In4Al3GaP8 (P3m1); RPBE (remark: doubtful: it includes the strain energy of another functional's geometry); formation energy referenced to the P3m1 phases of InGaP2 and InAlP2 0.848 meV per atom